Relaxed structures from a DFT study of interstitial H in amorphous In-Hf oxide (In:Hf = 5:1)

They can include metastable forms and reference structures, such as a clean host or a free molecule. Learned potentials proposed many of the starting structures, and made any amorphous part.

A periodic cell (HHf10In50O95, charge +1), relaxed in r2SCAN:
156
Lattice="12.6214 0 0 0 12.6214 0 0 0 12.6214" pbc="T T T"
O 1.991 0.347 0.012
O 7.907 0.707 0.043
O 4.917 11.511 0.031
O 6.613 3.563 0.124
O 0.516 3.03 0.302
O 3.947 8.981 0.321
In 9.711 12.306 0.329
O 9.677 10.21 0.454
In 2.531 2.355 0.56
In 2.949 10.923 0.638
In 0.526 6.08 0.689
In 5.997 0.471 0.812
O 12.117 7.993 0.812
O 5.297 6.135 0.891
O 8.236 5.668 1.033
O 0.901 10.417 0.983
In 0.308 12.421 1.071
O 3.279 4.313 1.216
O 4.556 1.827 1.326
O 11.166 0.755 1.403
In 10.044 6.875 1.381
In 11.401 3.152 1.483
In 3.609 7.28 1.629
In 5.316 3.962 1.721
O 11.424 5.364 1.683
O 9.367 2.828 1.817
O 6.812 10.197 1.82
In 6.857 7.184 1.941
O 8.674 8.089 2.313
Hf 8.841 10.061 2.379
In 0.148 9.108 2.473
O 8.953 12.139 2.512
O 2.079 8.297 2.615
O 3.414 11.53 2.614
O 2.131 2.299 2.675
In 8.386 4.358 2.736
O 1.053 5.443 2.656
O 5.284 8.24 2.952
O 10.996 10.281 2.952
O 5.836 12.509 3.012
O 7.015 2.476 3.17
O 6.466 5.234 3.217
Hf 5.217 10.378 3.221
In 3.984 1.143 3.253
Hf 2.624 4.369 3.258
O 0.422 12.56 3.286
O 9.762 5.776 3.506
In 10.922 12.407 3.529
O 11.851 3.305 3.628
O 3.61 6.116 3.56
O 4.495 3.281 3.701
In 7.726 0.614 3.803
Hf 11.972 5.748 3.843
O 11.508 7.736 3.752
In 1.974 11.313 4.319
In 0.913 1.89 4.377
O 8.978 9.907 4.414
O 9.746 1.247 4.543
In 2.197 7.98 4.644
O 0.594 9.657 4.56
O 3.581 9.912 4.639
In 5.276 6.782 4.688
Hf 6.268 3.532 4.764
O 6.296 10.273 4.792
O 2.734 0.669 4.864
O 1.794 3.751 4.978
O 8.313 4.066 5.013
Hf 10.991 9.377 5.006
In 10.284 3.21 5.056
O 0.866 6.44 5.149
O 7.225 7.452 5.21
In 8.952 6.215 5.399
O 10.877 11.43 5.488
O 11.065 5.138 5.637
O 5.525 5.043 5.816
O 7.716 12.618 5.835
Hf 7.671 9.304 5.862
O 12.469 1.107 5.992
O 3.797 7.619 6.026
O 9.661 8.274 6.195
O 5.825 2.461 6.391
O 1.825 11.265 6.54
In 9.609 0.539 6.592
In 1.55 5.068 6.583
In 4.251 10.011 6.614
O 4.627 12.079 6.809
In 12.434 11.665 6.873
In 2.856 0.435 7.06
O 10.213 2.624 7.106
O 11.868 9.425 7.135
In 6.304 0.582 7.281
O 6.081 9.235 7.263
O 9.098 6.014 7.466
H 8.417 11.258 7.541
O 1.947 2.178 7.555
O 3.358 5.069 7.635
O 8.555 10.308 7.641
Hf 5.291 4.221 7.683
In 12.388 2.132 7.839
O 0.167 4.211 7.831
In 10.987 5.184 7.754
O 1.482 7.036 7.894
Hf 3.697 7.054 8.049
O 11.036 0.158 8.074
O 5.559 6.334 8.241
O 7.188 4.148 8.278
In 10.221 8.455 8.305
O 3.167 9.149 8.263
In 1.053 9.224 8.3
O 8.179 0.94 8.406
In 8.821 2.999 8.791
In 7.538 6.236 8.797
O 4.729 2.701 8.891
O 0.405 11.196 8.975
O 11.304 6.791 9.102
In 6.789 9.814 9.121
O 6.265 11.932 9.063
O 8.249 8.213 9.349
O 3.026 0.365 9.41
In 2.651 2.61 9.461
O 10.585 3.969 9.474
In 0.849 6.391 9.794
In 11.043 11.635 9.813
O 0.414 1.72 9.911
O 3.212 6.876 10.048
O 1.704 4.424 10.228
O 10.622 9.605 10.175
Hf 7.649 0.253 10.397
O 0.933 8.527 10.422
O 5.085 9.655 10.396
In 4.504 11.84 10.405
In 1.332 12.364 10.54
O 7.829 2.385 10.554
O 8.244 5.419 10.571
O 5.295 4.99 10.748
In 5.635 2.9 10.84
O 9.634 0.082 10.858
In 10.275 5.63 10.9
In 3.136 8.743 10.914
In 12.397 3.431 10.989
O 7.585 10.695 11.016
O 2.673 10.795 11.114
O 5.774 0.811 11.166
O 3.516 2.893 11.402
O 12.338 5.598 11.406
In 8.868 8.982 11.407
In 3.352 5.139 11.51
O 12.174 11.582 11.644
In 12.169 9.376 11.831
In 6.795 5.782 11.996
O 10.047 7.396 11.967
O 10.497 3.614 12.082
O 7.117 7.979 12.356
In 5.967 9.705 12.406
In 8.587 2.841 12.484
O 2.369 6.647 12.601

A periodic cell (HHf10In50O95, charge +1), relaxed in HSE06:
156
Lattice="12.6214 0 0 0 12.6214 0 0 0 12.6214" pbc="T T T"
O 1.978 0.345 0.022
O 2.373 6.607 0.001
O 4.928 11.51 0.027
O 7.908 0.711 0.062
O 6.619 3.566 0.145
O 0.499 2.993 0.307
O 3.949 8.977 0.295
In 9.695 12.299 0.342
O 9.633 10.221 0.458
In 2.53 2.346 0.566
In 2.957 10.919 0.632
In 0.517 6.109 0.695
In 6 0.461 0.824
O 12.131 8.02 0.785
O 5.309 6.152 0.905
O 8.219 5.675 1.046
O 0.914 10.428 1.002
In 0.309 12.418 1.085
O 3.288 4.287 1.223
O 4.563 1.812 1.328
O 11.154 0.712 1.408
In 10.018 6.867 1.366
In 11.401 3.176 1.485
In 3.613 7.284 1.621
In 5.31 3.974 1.718
O 11.417 5.389 1.678
O 9.376 2.859 1.814
O 6.801 10.181 1.817
In 6.851 7.201 1.936
O 8.668 8.082 2.301
Hf 8.832 10.054 2.383
In 0.149 9.105 2.467
O 1.036 5.411 2.646
O 2.072 8.265 2.618
O 3.417 11.5 2.605
O 8.944 12.124 2.555
O 2.132 2.284 2.674
In 8.391 4.366 2.747
O 5.284 8.228 2.963
O 10.993 10.268 2.955
O 5.833 12.5 3.021
In 3.991 1.142 3.246
O 7.047 2.428 3.225
Hf 2.62 4.356 3.248
O 6.466 5.184 3.207
Hf 5.222 10.373 3.23
O 0.413 12.559 3.296
O 9.76 5.783 3.512
O 3.624 6.089 3.528
In 10.919 12.389 3.547
O 11.833 3.293 3.628
O 4.503 3.259 3.694
Hf 11.964 5.74 3.843
O 11.533 7.732 3.757
In 7.724 0.578 3.852
In 1.982 11.308 4.315
In 0.917 1.877 4.374
O 8.985 9.864 4.418
O 0.62 9.648 4.545
O 9.757 1.214 4.595
In 2.174 7.972 4.643
In 5.256 6.764 4.685
O 3.6 9.931 4.66
O 2.747 0.656 4.844
Hf 6.269 3.525 4.755
O 6.327 10.268 4.785
O 1.8 3.728 4.973
O 8.325 4.063 5.008
Hf 10.989 9.369 5.005
In 10.282 3.187 5.068
O 0.876 6.41 5.147
O 7.219 7.399 5.207
In 8.952 6.186 5.407
O 10.905 11.405 5.486
O 11.051 5.124 5.636
O 5.529 5.039 5.813
O 7.709 0.022 5.895
Hf 7.664 9.251 5.853
O 12.509 1.107 6.015
O 3.769 7.593 6.002
O 9.665 8.276 6.216
O 5.824 2.479 6.408
O 1.811 11.293 6.525
In 1.563 5.044 6.573
In 4.26 10.037 6.622
In 9.595 0.554 6.656
O 4.622 12.1 6.849
In 12.431 11.664 6.878
In 2.845 0.442 7.035
O 10.222 2.623 7.122
O 11.881 9.41 7.152
H 8.171 11.277 7.17
In 6.286 0.628 7.316
O 6.056 9.206 7.261
O 9.11 6.016 7.469
O 8.444 10.421 7.534
O 1.971 2.171 7.578
O 3.362 5.077 7.618
Hf 5.299 4.235 7.684
In 12.412 2.133 7.842
O 0.165 4.203 7.801
In 10.991 5.171 7.75
O 1.484 7.036 7.91
Hf 3.689 7.06 8.033
O 11.04 0.14 8.082
O 3.157 9.155 8.233
O 7.196 4.175 8.284
O 5.555 6.332 8.253
In 10.255 8.421 8.305
In 1.053 9.22 8.309
O 8.168 1 8.429
In 8.812 3.03 8.808
In 7.541 6.269 8.782
O 4.739 2.735 8.921
O 0.412 11.195 8.976
O 11.32 6.772 9.097
In 6.81 9.872 9.079
O 6.262 11.979 9.078
O 8.273 8.263 9.293
O 3.028 0.377 9.442
In 2.665 2.603 9.474
O 10.57 3.991 9.475
In 0.858 6.392 9.8
In 11.046 11.627 9.821
O 0.407 1.736 9.91
O 3.221 6.897 10.046
O 1.708 4.426 10.222
O 10.639 9.597 10.173
Hf 7.66 0.278 10.406
O 0.955 8.529 10.416
O 5.1 9.697 10.37
In 4.514 11.867 10.418
In 1.338 12.363 10.541
O 7.837 2.407 10.58
O 8.238 5.491 10.565
O 5.289 4.99 10.8
O 9.638 0.063 10.872
In 5.629 2.91 10.871
In 10.278 5.63 10.897
In 3.174 8.771 10.877
In 12.403 3.434 11.005
O 7.593 10.692 10.99
O 2.684 10.802 11.118
O 5.784 0.828 11.185
O 3.503 2.898 11.413
O 12.346 5.596 11.408
In 8.874 8.986 11.391
In 3.342 5.14 11.499
O 12.199 11.563 11.631
In 12.217 9.389 11.813
In 6.798 5.794 12.004
O 10.029 7.386 11.966
O 10.493 3.624 12.081
O 7.116 7.994 12.338
In 5.972 9.711 12.383
In 8.587 2.843 12.501

A periodic cell (HHf10In50O95, charge -1), relaxed in r2SCAN:
156
Lattice="12.6214 0 0 0 12.6214 0 0 0 12.6214" pbc="T T T"
O 1.833 0.389 0.051
O 7.866 0.743 0.084
O 2.328 6.557 0.073
O 3.936 8.894 0.228
O 0.543 3.392 0.347
In 2.449 2.404 0.547
In 9.621 12.297 0.457
O 9.503 10.251 0.629
In 2.904 10.82 0.562
In 5.911 0.44 0.698
In 0.535 5.69 0.701
O 12.219 7.796 0.902
O 0.881 10.26 0.932
O 8.39 5.784 0.983
O 5.423 6.068 1.08
In 0.236 12.231 1.138
O 4.508 1.842 1.228
O 3.249 4.342 1.313
In 10.226 6.979 1.354
O 11.143 0.651 1.53
In 11.342 2.949 1.536
In 5.257 3.886 1.5
In 3.642 7.221 1.648
O 6.752 10.089 1.604
O 11.326 5.218 1.78
O 9.216 2.896 1.897
In 6.941 7.364 1.948
H 7.653 2.667 2.333
O 8.841 8.129 2.353
In 0.241 9.019 2.507
O 3.309 11.395 2.507
O 2.16 2.27 2.645
O 6.863 3.168 2.67
O 1.058 5.33 2.74
O 2.236 8.333 2.701
Hf 8.639 10.086 2.665
O 8.925 12.123 2.716
In 8.561 4.68 2.777
O 5.701 12.477 2.775
O 5.245 8.277 2.956
O 11.075 10.206 3.029
Hf 5.193 10.395 3.089
In 4.016 1.163 3.191
Hf 2.704 4.341 3.342
O 0.437 12.425 3.338
O 11.768 2.839 3.607
O 7.048 5.997 3.643
O 4.58 3.279 3.687
O 3.663 6.102 3.692
In 10.9 12.294 3.667
O 9.909 5.844 3.806
O 11.764 7.662 3.784
Hf 12.011 5.67 3.94
In 7.544 0.561 4.076
O 6.9 10.399 4.098
In 0.887 1.758 4.281
In 2.086 11.231 4.317
O 0.804 9.545 4.638
In 2.199 7.737 4.67
O 9.206 9.683 4.65
O 2.779 0.641 4.773
Hf 6.363 3.416 4.766
O 8.355 3.763 4.831
In 5.395 6.905 4.786
O 4.028 10.303 4.753
O 9.756 0.94 4.991
O 1.837 3.549 4.974
Hf 11.185 9.228 5.095
In 10.259 2.958 5.154
O 0.948 6.229 5.26
In 8.694 6.556 5.321
O 11.471 4.669 5.63
O 11.059 11.303 5.576
O 7.118 7.867 5.691
O 5.659 4.989 5.75
Hf 7.581 9.851 5.916
O 3.806 7.776 6.03
O 7.517 12.063 6.019
O 0.272 1.024 6.217
O 10.196 7.837 6.207
O 5.839 2.499 6.475
In 1.474 4.716 6.645
O 1.965 11.302 6.558
In 3.986 10.304 6.831
In 9.453 12.43 6.832
In 2.666 0.731 6.916
In 12.546 11.644 6.982
O 4.439 12.364 7.093
O 8.87 5.704 7.244
O 11.954 9.479 7.197
O 5.971 9.78 7.201
In 6.279 0.594 7.312
O 10.354 2.846 7.287
O 3.337 5.102 7.511
O 1.921 2.507 7.638
Hf 5.258 4.246 7.635
In 10.856 5.178 7.598
O 8.85 10.335 7.559
In 12.309 2.182 7.926
O 1.451 7.066 7.918
Hf 3.604 7.063 7.992
O 11.057 0.163 8.133
O 5.505 6.381 8.131
O 0.1 4.411 8.154
In 10.129 8.654 8.219
O 8.189 0.964 8.358
In 0.966 9.138 8.442
O 3.088 9.164 8.38
O 7.052 4.131 8.499
In 7.485 6.281 8.7
In 8.815 3.042 8.758
O 4.624 2.803 8.902
O 11.161 6.872 8.946
In 6.834 9.903 9.074
O 0.42 11.181 9.053
O 6.271 12.001 9.109
O 8.176 8.247 9.291
O 2.912 0.478 9.525
In 2.606 2.636 9.597
O 10.457 4.122 9.622
In 0.71 6.233 9.67
In 11.039 11.645 9.889
O 0.357 1.762 9.957
O 3.243 6.878 10.015
O 10.573 9.636 10.175
O 1.673 4.452 10.339
O 5.075 9.698 10.298
In 4.461 11.919 10.342
Hf 7.657 0.304 10.398
O 7.871 2.386 10.523
O 8.232 5.627 10.539
O 0.869 8.394 10.47
In 1.264 12.377 10.623
In 5.691 3.015 10.723
In 10.226 6.004 10.666
O 5.297 5.119 10.784
In 3.129 8.761 10.795
O 9.589 0.018 10.936
In 12.215 3.459 10.986
O 7.54 10.731 11.004
O 5.761 0.9 11.133
O 2.625 10.787 11.07
O 12.161 5.6 11.385
O 3.562 2.992 11.472
In 3.34 5.222 11.457
In 8.839 9.137 11.498
O 12.136 11.489 11.716
O 10.198 7.659 11.949
In 12.094 9.186 11.866
In 6.83 5.843 12.023
O 10.599 2.888 12.174
O 7.12 7.986 12.339
In 5.911 9.696 12.294
In 8.587 2.833 12.476
O 4.821 11.51 12.519
O 6.663 3.651 12.573

A periodic cell (HHf10In50O95, charge -1), relaxed in HSE06:
156
Lattice="12.6214 0 0 0 12.6214 0 0 0 12.6214" pbc="T T T"
O 1.805 0.404 0.063
O 7.854 0.733 0.103
O 2.329 6.5 0.081
O 3.934 8.864 0.2
O 0.528 3.393 0.347
In 9.61 12.295 0.466
In 2.441 2.411 0.558
O 9.476 10.264 0.631
In 2.899 10.763 0.559
In 5.895 0.424 0.709
In 0.526 5.676 0.703
O 12.202 7.801 0.886
O 0.872 10.253 0.936
O 8.379 5.799 0.994
O 5.434 6.072 1.087
In 0.236 12.218 1.144
O 4.522 1.853 1.229
In 10.212 6.984 1.328
O 3.257 4.323 1.358
O 11.142 0.632 1.508
In 11.321 2.949 1.537
In 5.252 3.899 1.482
In 3.645 7.196 1.636
O 6.733 10.093 1.608
O 11.316 5.235 1.781
O 9.202 2.928 1.895
In 6.94 7.372 1.952
H 7.605 2.719 2.341
O 8.84 8.144 2.326
In 0.244 9.002 2.5
O 3.287 11.264 2.501
O 2.166 2.26 2.646
O 6.848 3.256 2.673
O 1.037 5.286 2.741
O 2.206 8.252 2.683
Hf 8.62 10.093 2.665
O 8.936 12.12 2.729
In 8.565 4.708 2.791
O 5.641 12.464 2.765
O 5.238 8.271 2.952
O 11.1 10.203 3.038
Hf 5.182 10.385 3.103
In 4.043 1.211 3.203
O 0.43 12.42 3.335
Hf 2.7 4.332 3.357
O 11.745 2.776 3.595
O 4.576 3.258 3.727
O 3.676 6.082 3.683
O 7.076 6.051 3.658
In 10.902 12.282 3.672
O 9.903 5.879 3.807
O 11.791 7.667 3.805
Hf 12.003 5.68 3.939
In 7.55 0.571 4.081
O 6.909 10.411 4.096
In 0.877 1.742 4.258
In 2.094 11.214 4.31
O 0.839 9.53 4.623
O 9.21 9.697 4.641
O 2.783 0.619 4.731
In 2.199 7.707 4.657
Hf 6.375 3.394 4.78
O 8.364 3.737 4.809
In 5.403 6.892 4.783
O 4.043 10.322 4.785
O 9.775 0.919 5.011
O 1.835 3.505 4.983
Hf 11.198 9.249 5.089
In 10.254 2.938 5.153
O 0.97 6.189 5.255
In 8.703 6.616 5.313
O 11.437 4.66 5.603
O 11.091 11.306 5.579
O 5.68 4.978 5.749
O 7.108 7.89 5.696
Hf 7.586 9.867 5.916
O 3.805 7.738 6.004
O 7.52 12.076 6.033
O 0.292 1.032 6.226
O 10.196 7.879 6.206
O 5.859 2.491 6.502
O 1.964 11.333 6.545
In 1.501 4.685 6.638
In 2.652 0.757 6.844
In 3.993 10.359 6.848
In 9.459 12.42 6.84
In 12.556 11.65 6.996
O 4.418 12.411 7.133
O 8.883 5.747 7.219
O 11.976 9.484 7.208
O 5.976 9.823 7.211
In 6.285 0.586 7.323
O 10.358 2.838 7.291
O 3.35 5.1 7.491
O 8.872 10.347 7.543
Hf 5.283 4.252 7.643
In 10.839 5.152 7.578
O 1.939 2.487 7.658
In 12.317 2.184 7.926
O 1.462 7.073 7.937
Hf 3.603 7.06 7.97
O 11.058 0.142 8.138
O 0.091 4.402 8.105
O 5.512 6.37 8.134
In 10.134 8.663 8.212
O 3.09 9.175 8.344
O 8.194 0.958 8.373
In 0.975 9.14 8.448
O 7.092 4.142 8.474
In 7.498 6.293 8.677
In 8.817 3.023 8.769
O 4.628 2.852 8.943
O 11.154 6.855 8.926
In 6.826 9.912 9.081
O 0.434 11.19 9.059
O 6.267 12.016 9.129
O 8.171 8.266 9.251
O 2.923 0.498 9.629
In 2.612 2.632 9.609
O 10.446 4.122 9.614
In 0.669 6.218 9.639
In 11.045 11.639 9.896
O 0.338 1.781 9.952
O 3.295 6.909 10.001
O 10.575 9.635 10.172
O 1.675 4.47 10.293
O 5.074 9.729 10.3
Hf 7.658 0.307 10.412
In 4.467 11.932 10.375
O 7.869 2.384 10.534
O 8.226 5.679 10.529
O 0.87 8.382 10.458
In 10.223 6.005 10.644
In 1.268 12.37 10.644
In 5.672 3.014 10.761
O 5.301 5.115 10.822
In 3.152 8.776 10.763
O 9.587 12.619 10.947
In 12.196 3.449 10.998
O 7.538 10.716 11
O 2.618 10.771 11.084
O 5.764 0.905 11.157
In 3.329 5.243 11.399
O 12.151 5.584 11.371
O 3.535 3.023 11.491
In 8.842 9.144 11.505
O 12.15 11.462 11.705
In 12.112 9.178 11.85
O 10.187 7.654 11.93
In 6.839 5.854 12.026
O 10.581 2.896 12.183
O 7.118 7.997 12.336
In 5.906 9.692 12.298
In 8.576 2.816 12.491
O 4.811 11.499 12.524
O 6.671 3.658 12.576

A periodic cell (HHf10In50O95, charge -1), relaxed in r2SCAN:
156
Lattice="12.6214 0 0 0 12.6214 0 0 0 12.6214" pbc="T T T"
O 2.344 6.543 0.008
O 4.911 11.511 0.035
O 1.916 0.41 0.077
O 7.913 0.693 0.054
O 6.671 3.592 0.163
O 3.945 8.936 0.245
O 0.612 3.416 0.347
In 9.796 12.401 0.3
O 9.684 10.307 0.439
In 2.52 2.417 0.61
In 0.558 5.766 0.671
In 2.963 10.858 0.653
In 6.004 0.463 0.827
O 12.2 7.865 0.823
O 8.344 5.733 1.022
O 5.375 6.165 0.967
O 0.93 10.353 0.977
In 0.328 12.313 1.183
O 4.57 1.834 1.348
O 3.352 4.332 1.345
In 10.169 6.932 1.372
O 11.229 0.73 1.518
In 11.43 3.03 1.525
In 3.631 7.233 1.584
O 11.384 5.265 1.676
In 5.378 3.944 1.774
O 6.823 10.208 1.813
O 9.357 2.821 1.869
In 6.945 7.244 1.969
O 8.769 8.155 2.26
In 0.201 9.029 2.444
Hf 8.863 10.132 2.356
O 8.973 12.2 2.521
O 2.148 8.28 2.571
O 3.408 11.525 2.609
O 2.141 2.303 2.714
In 8.49 4.412 2.737
O 1.053 5.373 2.708
O 5.307 8.243 2.921
O 11.046 10.287 2.926
O 5.835 12.495 3.012
O 6.988 2.485 3.158
O 6.555 5.256 3.216
Hf 5.225 10.366 3.226
In 4.004 1.151 3.276
Hf 2.673 4.38 3.341
O 0.437 12.52 3.372
O 9.793 5.858 3.504
O 3.613 6.158 3.64
In 10.908 12.426 3.613
O 11.82 3.198 3.659
O 11.555 7.706 3.689
In 7.715 0.648 3.825
O 4.523 3.29 3.775
Hf 11.96 5.7 3.846
In 0.947 1.873 4.423
O 9.013 9.981 4.389
In 2.004 11.284 4.366
O 0.628 9.601 4.534
In 2.246 7.931 4.595
O 3.563 9.834 4.577
In 5.343 6.843 4.673
O 9.649 1.088 4.775
Hf 6.358 3.606 4.76
O 6.277 10.167 4.794
O 2.772 0.657 4.891
O 1.79 3.738 5.033
O 8.421 4.034 4.982
Hf 11.065 9.351 4.951
O 0.864 6.451 5.137
O 7.307 7.482 5.129
In 10.337 3.011 5.197
In 8.984 6.2 5.396
O 10.913 11.37 5.494
O 11.105 5.072 5.622
O 5.628 5.143 5.802
O 7.443 12.544 5.781
Hf 7.763 9.337 5.862
O 12.349 1.217 5.961
O 3.857 7.656 6.05
O 9.739 8.232 6.093
O 6.014 2.628 6.428
O 1.754 11.305 6.545
In 1.476 5.085 6.6
In 4.346 9.784 6.556
O 4.594 11.757 6.751
In 9.272 12.439 6.763
In 12.415 11.781 6.883
In 2.963 0.379 7.109
O 11.894 9.472 7.111
In 6.109 0.561 7.246
O 10.331 2.923 7.302
O 6.211 9.104 7.275
O 3.358 5.083 7.517
O 9.054 6.03 7.457
O 8.705 10.395 7.497
O 1.841 2.065 7.613
H 4.492 1.337 7.684
Hf 5.346 4.251 7.655
In 10.913 5.117 7.749
In 12.341 2.159 7.871
O 1.465 7.032 7.873
O 10.93 0.16 8.043
O 0.168 4.284 7.96
Hf 3.658 7.006 8.055
In 10.164 8.646 8.212
O 5.527 6.337 8.278
O 3.144 9.112 8.304
In 1.035 9.27 8.273
O 8.12 0.953 8.387
O 7.191 4.208 8.399
In 8.812 2.987 8.803
In 7.51 6.321 8.799
O 4.617 3.023 9.035
O 11.266 6.899 8.979
In 6.857 9.929 9.041
O 0.403 11.263 8.997
O 6.221 11.97 9.082
O 8.261 8.289 9.355
In 2.59 2.616 9.485
O 2.991 0.416 9.552
O 10.496 4.109 9.661
In 0.81 6.38 9.757
In 11.061 11.689 9.827
O 0.341 1.735 9.963
O 3.187 6.871 10.051
O 10.605 9.671 10.134
O 1.672 4.451 10.248
Hf 7.626 0.295 10.378
O 0.899 8.524 10.387
O 5.106 9.694 10.352
In 4.497 11.873 10.43
O 7.81 2.419 10.57
O 8.265 5.619 10.603
In 1.291 12.394 10.628
In 10.27 6.009 10.681
O 9.607 0.1 10.831
In 3.144 8.8 10.789
In 5.631 2.969 10.895
O 5.329 5.067 10.87
In 12.281 3.461 10.989
O 7.555 10.759 11.003
O 2.657 10.816 11.144
O 5.762 0.864 11.188
O 12.217 5.625 11.367
In 8.843 9.11 11.396
O 3.491 2.938 11.46
In 3.349 5.15 11.46
O 12.127 11.557 11.71
In 12.073 9.26 11.818
O 10.167 7.642 11.956
In 6.841 5.823 12.06
O 10.638 2.878 12.154
O 7.16 8.034 12.371
In 5.946 9.702 12.374
In 8.612 2.792 12.514

A periodic cell (HHf10In50O95, charge -1), relaxed in HSE06:
156
Lattice="12.6214 0 0 0 12.6214 0 0 0 12.6214" pbc="T T T"
O 2.35 6.504 0.019
O 4.916 11.511 0.032
O 1.881 0.438 0.068
O 7.905 0.693 0.069
O 6.675 3.595 0.171
O 3.946 8.933 0.24
O 0.597 3.42 0.349
In 9.765 12.377 0.318
O 9.645 10.301 0.442
In 2.515 2.428 0.613
In 0.556 5.756 0.668
In 2.973 10.851 0.66
In 5.997 0.458 0.833
O 12.196 7.895 0.803
O 8.335 5.755 1.026
O 5.384 6.183 0.973
O 0.967 10.395 1.051
In 0.325 12.325 1.188
O 4.574 1.829 1.347
In 10.163 6.94 1.349
O 3.365 4.319 1.365
O 11.213 0.712 1.491
In 11.414 3.043 1.524
In 3.632 7.225 1.581
O 11.383 5.293 1.674
In 5.378 3.947 1.772
O 6.815 10.189 1.814
O 9.347 2.858 1.863
In 6.938 7.266 1.956
O 8.77 8.146 2.254
In 0.207 9.028 2.438
Hf 8.857 10.121 2.366
O 8.969 12.185 2.541
O 2.141 8.247 2.569
O 3.422 11.516 2.607
O 2.142 2.301 2.711
In 8.494 4.441 2.738
O 1.045 5.35 2.703
O 5.315 8.235 2.938
O 11.042 10.282 2.929
O 5.838 12.492 3.005
O 6.996 2.452 3.19
O 6.554 5.223 3.202
Hf 5.23 10.367 3.233
In 4.011 1.158 3.267
Hf 2.675 4.374 3.343
O 0.42 12.539 3.375
O 9.797 5.869 3.513
O 3.62 6.15 3.635
In 10.905 12.413 3.615
O 11.803 3.18 3.652
O 11.577 7.711 3.693
In 7.719 0.632 3.841
O 4.528 3.279 3.771
Hf 11.96 5.707 3.845
In 0.939 1.872 4.414
O 9.022 9.957 4.396
In 2.003 11.29 4.355
O 0.643 9.606 4.517
In 2.248 7.93 4.587
O 3.566 9.846 4.583
In 5.338 6.835 4.678
O 9.667 1.079 4.774
Hf 6.362 3.598 4.754
O 6.302 10.18 4.789
O 2.778 0.66 4.865
Hf 11.07 9.352 4.949
O 1.787 3.725 5.033
O 8.427 4.039 4.97
O 0.885 6.44 5.134
O 7.302 7.468 5.144
In 10.326 3.009 5.197
In 8.985 6.2 5.396
O 10.925 11.365 5.496
O 11.102 5.066 5.616
O 5.638 5.14 5.798
O 7.453 12.584 5.802
Hf 7.761 9.325 5.865
O 12.386 1.219 5.989
O 3.855 7.664 6.04
O 9.747 8.228 6.101
O 6 2.633 6.431
O 1.746 11.349 6.52
In 1.488 5.078 6.591
In 4.336 9.801 6.556
O 4.589 11.771 6.753
In 9.271 12.423 6.773
In 12.415 11.783 6.889
In 2.967 0.404 7.068
O 11.904 9.464 7.121
In 6.106 0.566 7.257
O 10.338 2.915 7.3
O 6.194 9.129 7.273
O 9.05 6.016 7.448
O 3.366 5.095 7.496
O 8.697 10.392 7.482
O 1.864 2.063 7.642
H 4.495 1.334 7.724
Hf 5.349 4.255 7.653
In 10.906 5.108 7.738
In 12.365 2.176 7.869
O 0.165 4.293 7.933
O 1.47 7.025 7.886
O 10.919 0.119 8.046
Hf 3.655 7.013 8.045
In 10.163 8.643 8.205
O 5.529 6.336 8.28
O 3.127 9.118 8.28
In 1.025 9.259 8.287
O 8.127 0.955 8.404
O 7.196 4.205 8.401
In 8.81 2.984 8.8
In 7.513 6.317 8.789
O 11.255 6.889 8.969
In 6.85 9.935 9.037
O 0.408 11.258 8.999
O 4.617 3.051 9.054
O 6.226 11.976 9.09
O 8.254 8.297 9.331
In 2.606 2.604 9.502
O 2.99 0.423 9.598
O 10.486 4.114 9.648
In 0.803 6.366 9.745
In 11.066 11.68 9.837
O 0.318 1.745 9.957
O 3.203 6.896 10.05
O 10.595 9.665 10.122
O 1.678 4.455 10.231
O 5.099 9.716 10.349
Hf 7.633 0.299 10.384
O 0.897 8.508 10.377
In 4.503 11.886 10.439
O 7.818 2.42 10.578
O 8.261 5.663 10.603
In 1.294 12.378 10.633
In 10.271 6.002 10.665
In 3.155 8.814 10.783
O 9.612 0.075 10.855
In 5.628 2.972 10.907
O 5.33 5.063 10.901
In 12.271 3.456 10.995
O 7.554 10.746 10.99
O 5.768 0.871 11.191
O 2.662 10.812 11.162
In 3.345 5.158 11.427
O 12.217 5.62 11.355
In 8.833 9.1 11.383
O 3.486 2.955 11.472
O 12.153 11.491 11.698
In 12.058 9.232 11.777
O 10.164 7.637 11.938
In 6.844 5.826 12.066
O 10.623 2.928 12.162
O 7.152 8.045 12.361
In 5.942 9.705 12.365
In 8.605 2.781 12.521
